First-principles data

formula  symmetry  method  remark  total magnetic moment per atom [Bohr magnetons per atom]
ScMoSbO6  P21  r2SCAN+rVV10  -  0.00
Hf₂PbSrO₆  Pmn2₁, No. 31  r²SCAN  -  0.00
Ni₅N  I4/m, No. 87  r²SCAN  -  0.00
Ta₃Sb₄  I4/mmm, No. 139  r2SCAN+rVV10  -  0.00
Ca₂SiO₄  C2/c, No. 15  r²SCAN  -  0.00
BiPb₂TlTeSe₃  Pmmm, No. 47  r2SCAN+rVV10  -  0.00
Sn₂Ga₂O₅  P2₁/c, No. 14  r²SCAN  -  0.00
GaMn₄Y₂Ge₃  Amm2, No. 38  r²SCAN  -  0.00
InMoO₆  C2/c, No. 15  r2SCAN+rVV10  the magnetic order is undecided  0.00
NbRuO₅  C2, No. 5  r2SCAN+rVV10  -  0.00
AlMg₂LiTe₄  I4̄2m, No. 121  r2SCAN+rVV10  -  0.00
Cu11O8(AsO4)2  P-1  r2SCANh  -  0.03